| Formula | Case | Method | Remark | Result |
|---|---|---|---|---|
| low-density amorphous InGaZnO$_{4}$ (5.24 g/cm³) | O atom (bonded to 1 In, 1 Ga and 1 Zn; 3.15 Å from the defect) at interstitial H (charge -1; as H on metal; nearest metals Ga at 1.6 Å, Zn at 1.8 Å, Ga at 3.0 Å, Zn at 3.2 Å and Ga at 3.3 Å) | DFT (r2SCAN) | such values missed their lab check; a learned potential made the glass; usually not the lowest form at this charge | ¹⁷O quadrupolar coupling constant C_Q -4.62 MHz; asymmetry η$_{Q}$ of the quadrupole coupling tensor 0.67 |
| amorphous Ga2O3 | O atom (bonded to 3 Ga; 1.67 Å from the defect) at interstitial H (charge -1; as a hydroxyl; nearest metals Ga at 2.4 Å, Ga at 2.7 Å, Ga at 2.8 Å, Ga at 2.9 Å and Ga at 3.1 Å) | DFT (r2SCAN) | such values missed their lab check; a learned potential made the glass; metals trap two of the electrons, and in HSE06 such forms are almost never as stable as charge +1 | ¹⁷O quadrupolar coupling constant C_Q 4.58 MHz; asymmetry η$_{Q}$ of the quadrupole coupling tensor 0.72 |
| In-Ga-Zn oxide (amorphous, 3:1:2 metal atomic ratio) | O atom (bonded to 2 In and 1 Zn; to 2 In and 2 Zn without the defect; 2.79 Å from the defect) at an O vacancy holding one H (charge -1; as H on metal; the missing O was bonded to 2 In and 2 Zn; nearest metals In at 1.3 Å, In at 1.7 Å, In at 2.8 Å, Zn at 3.8 Å and Ga at 3.8 Å) | LAK on r2SCAN geometries | such values missed their lab check; a learned potential made the glass; metals trap two of the electrons, and in HSE06 such forms are almost never as stable as charge +1 | ¹⁷O quadrupolar coupling constant C_Q 4.78 MHz |
| In-Ga-Zn oxide (amorphous, 3:1:1 metal atomic ratio) | O atom (bonded to 2 In and 1 Ga at 1.88 to 2.22 Å), quenched, defect-free, sample ID 4 | r2SCAN with semicore states | such values missed their lab check; a learned potential made the glass | ¹⁷O quadrupolar coupling constant C_Q 3.08 MHz |
| amorphous In-Zn mixed oxide with a molar In-to-Zn ratio of 1:1 | O atom (bonded to 3 In; 3.44 Å from the defect) at an O vacancy (charge +2; the missing O was bonded to 3 In and 1 Zn; nearest metals Zn at 2.1 Å, In at 2.2 Å, In at 2.5 Å, In at 2.7 Å and Zn at 3.4 Å) | DFT (r2SCAN) | such values missed their lab check; a learned potential made the glass | ¹⁷O quadrupolar coupling constant C_Q -2.63 MHz; asymmetry η$_{Q}$ of the quadrupole coupling tensor 0.51 |
| In-Ga-Zn oxide (amorphous, 2:2:1 metal atomic ratio) | O atom (bonded to 3 In at 2.06 to 2.10 Å), quenched, defect-free, sample ID 2 | LAK on r2SCAN geometries | such values missed their lab check; a learned potential made the glass | ¹⁷O quadrupolar coupling constant C_Q 4.92 MHz |
| amorphous In-Ga mixed oxide with a molar In-to-Ga ratio of 3:1 | O atom (bonded to 4 In; 3.39 Å from the defect) at an O vacancy (charge 0; the missing O was bonded to 3 In and 1 Ga; nearest metals In at 1.9 Å, In at 2.2 Å, In at 2.5 Å, Ga at 3.1 Å and Ga at 3.5 Å) | DFT (r2SCAN) | such values missed their lab check; a learned potential made the glass; it may ionize in a larger cell; includes a lasting rearrangement of the glass | ¹⁷O quadrupolar coupling constant C_Q -2.03 MHz; asymmetry η$_{Q}$ of the quadrupole coupling tensor 0.48 |
| In-Ga-Zn oxide (amorphous, 5:1:6 metal atomic ratio) | O atom (bonded to 4 Zn at 1.95 to 2.10 Å), quenched, defect-free, sample ID 3 | DFT (r2SCAN) | such values missed their lab check; a learned potential made the glass | ¹⁷O quadrupolar coupling constant C_Q 1.37 MHz; asymmetry η$_{Q}$ of the quadrupole coupling tensor 0.54 |
| amorphous In-Ga-Zn oxide (In:Ga:Zn = 1:2:1) | O atom (bonded to 1 In and 2 Ga; 3.54 Å from the defect) at an O vacancy holding one H (charge -1; as H on metal; the missing O was bonded to 1 Ga and 3 Zn; nearest metals Zn at 1.7 Å, Zn at 1.8 Å, Zn at 2.3 Å, Ga at 2.8 Å and In at 3.5 Å) | LAK on r2SCAN geometries | such values missed their lab check; a learned potential made the glass; metals trap two of the electrons, and in HSE06 such forms are almost never as stable as charge +1 | ¹⁷O quadrupolar coupling constant C_Q 5.51 MHz |
| amorphous In-Ga-Zn oxide (In:Ga:Zn = 1:1:2) | O atom (bonded to 2 Ga and 2 Zn; 3.40 Å from the defect) at interstitial H (charge -1; as H on metal; nearest metals Zn at 1.6 Å, Zn at 1.9 Å, Zn at 2.6 Å, Ga at 2.8 Å and Zn at 3.2 Å) | LAK on r2SCAN geometries | such values missed their lab check; a learned potential made the glass; usually not the lowest form at this charge | ¹⁷O quadrupolar coupling constant C_Q -1.82 MHz |
| amorphous In-Ga-Zn oxide (In:Ga:Zn = 5:1:3) | O atom (bonded to 2 In and 2 Zn at 1.94 to 2.26 Å), defect-free, quenched sample 4 | HSE06 on r2SCAN geometries | such values missed their lab check; a learned potential made the glass | ¹⁷O quadrupolar coupling constant C_Q -0.86 MHz |
| In-Ga-Zn oxide (amorphous, 2:1:1 metal atomic ratio) | O atom (bonded to 1 In, 1 Ga and 2 Zn; 3.45 Å from the defect) at an O vacancy holding one H (charge +1; as H on metal; the missing O was bonded to 3 In and 1 Zn; nearest metals In at 1.9 Å, In at 2.5 Å, Zn at 2.6 Å, In at 2.7 Å and In at 3.3 Å) | LAK on r2SCAN geometries | such values missed their lab check; a learned potential made the glass; includes a lasting rearrangement of the glass | ¹⁷O quadrupolar coupling constant C_Q 3.52 MHz |
| In-Ga-Zn oxide (amorphous, 1:4:1 metal atomic ratio) | O atom (bonded to 3 Ga; 2.81 Å from the defect) at interstitial H (charge -1; as H on metal; nearest metals Ga at 1.6 Å, Ga at 2.9 Å, Ga at 3.1 Å, In at 3.2 Å and In at 3.2 Å) | DFT (r2SCAN) | such values missed their lab check; a learned potential made the glass; usually not the lowest form at this charge; includes a lasting rearrangement of the glass; the sign means little, as η is near 1 | ¹⁷O quadrupolar coupling constant C_Q 5.03 MHz; asymmetry η$_{Q}$ of the quadrupole coupling tensor 0.98 |
| amorphous In-Zn mixed oxide with a molar In-to-Zn ratio of 1:2 | O atom (bonded to 2 In and 2 Zn; 3.05 Å from the defect) at an O vacancy holding two H (charge +2; as one H on metal and a hydroxyl; the missing O was bonded to 2 In and 2 Zn; nearest metals Zn at 1.9 Å, In at 2.0 Å, In at 2.3 Å, Zn at 3.0 Å and Zn at 3.5 Å) | DFT (r2SCAN) | such values missed their lab check; a learned potential made the glass | ¹⁷O quadrupolar coupling constant C_Q 2.17 MHz; asymmetry η$_{Q}$ of the quadrupole coupling tensor 0.34 |
| amorphous Ga-Zn mixed oxide with a molar Ga-to-Zn ratio of 1:2 | O atom (bonded to 4 Zn at 1.94 to 2.13 Å), quenched, defect-free, sample ID 1 | HSE06 on r2SCAN geometries | such values missed their lab check; a learned potential made the glass | ¹⁷O quadrupolar coupling constant C_Q 3.91 MHz |
| amorphous Ga-Zn mixed oxide with a molar Ga-to-Zn ratio of 5:1 | O atom (bonded to 3 Ga; 2.13 Å from the defect) at an O vacancy (charge +2; the missing O was bonded to 4 Ga; nearest metals Ga at 1.9 Å, Ga at 2.1 Å, Ga at 2.2 Å, Ga at 2.4 Å and Ga at 3.6 Å) | LAK on r2SCAN geometries | such values missed their lab check; a learned potential made the glass | ¹⁷O quadrupolar coupling constant C_Q 7.04 MHz |
| amorphous In-Ga-Zn oxide (In:Ga:Zn = 10:1:1) | O atom (bonded to 4 In; 3.37 Å from the defect) at interstitial H (charge -1; as a hydroxyl; nearest metals In at 2.5 Å, In at 2.8 Å, In at 2.8 Å, Ga at 2.8 Å and Zn at 2.9 Å) | DFT (r2SCAN) | such values missed their lab check; a learned potential made the glass; it may ionize in a larger cell; metals trap two of the electrons, and in HSE06 such forms are almost never as stable as charge +1; includes a lasting rearrangement of the glass | ¹⁷O quadrupolar coupling constant C_Q 3.08 MHz; asymmetry η$_{Q}$ of the quadrupole coupling tensor 0.64 |
| In-Ga-Zn oxide (amorphous, 2:1:2 metal atomic ratio) | O atom (bonded to 1 In, 1 Ga and 2 Zn at 1.87 to 2.21 Å), quenched, defect-free, sample ID 2 | r2SCAN with semicore states | such values missed their lab check; a learned potential made the glass | ¹⁷O quadrupolar coupling constant C_Q 2.69 MHz |
| amorphous In-Ga oxide (In:Ga = 1:2) | O atom (bonded to 3 Ga; 3.39 Å from the defect) at interstitial H (charge -1; as H on metal; nearest metals In at 1.9 Å, In at 1.9 Å, Ga at 2.7 Å, Ga at 2.8 Å and Ga at 3.3 Å) | DFT (r2SCAN) | such values missed their lab check; a learned potential made the glass; usually not the lowest form at this charge | ¹⁷O quadrupolar coupling constant C_Q 5.12 MHz; asymmetry η$_{Q}$ of the quadrupole coupling tensor 0.14 |
| In-Ga-Zn oxide (amorphous, 1:1:4 metal atomic ratio) | O atom (bonded to 1 In, 1 Ga and 1 Zn; 2.75 Å from the defect) at an O vacancy (charge 0; the missing O was bonded to 2 Ga and 1 Zn; nearest metals Ga at 1.4 Å, Ga at 1.6 Å, Zn at 1.7 Å, Ga at 3.1 Å and Ga at 3.5 Å) | DFT (r2SCAN) | such values missed their lab check; a learned potential made the glass | ¹⁷O quadrupolar coupling constant C_Q 4.83 MHz; asymmetry η$_{Q}$ of the quadrupole coupling tensor 0.19 |
| amorphous In-Ga mixed oxide with a molar In-to-Ga ratio of 1:1 | O atom (bonded to 2 In and 1 Ga; 3.88 Å from the defect) at interstitial H (charge -1; as a hydroxyl; nearest metals Ga at 2.3 Å, In at 2.5 Å, In at 2.8 Å, In at 3.1 Å and In at 3.4 Å) | HSE06 on r2SCAN geometries | such values missed their lab check; a learned potential made the glass; metals trap two of the electrons, and in HSE06 such forms are almost never as stable as charge +1; includes a lasting rearrangement of the glass | ¹⁷O quadrupolar coupling constant C_Q 4.82 MHz |
| In-Ga-Zn oxide (amorphous, 1:3:6 metal atomic ratio) | O atom (bonded to 1 In and 3 Zn; 3.33 Å from the defect) at an O vacancy (charge 0; the missing O was bonded to 4 Zn; nearest metals Zn at 1.6 Å, Zn at 1.7 Å, Zn at 1.8 Å, Zn at 1.9 Å and Zn at 2.7 Å) | DFT (r2SCAN) | such values missed their lab check; a learned potential made the glass | ¹⁷O quadrupolar coupling constant C_Q -3.94 MHz; asymmetry η$_{Q}$ of the quadrupole coupling tensor 0.44 |
| amorphous In-Zn mixed oxide with a molar In-to-Zn ratio of 1:3 | O atom (bonded to 4 Zn; 2.58 Å from the defect) at an O vacancy holding one H (charge +1; as H on metal; the missing O was bonded to 1 In and 3 Zn; nearest metals Zn at 1.9 Å, In at 2.1 Å, Zn at 2.3 Å, Zn at 2.8 Å and Zn at 3.2 Å) | LAK on r2SCAN geometries | such values missed their lab check; a learned potential made the glass | ¹⁷O quadrupolar coupling constant C_Q -1.89 MHz |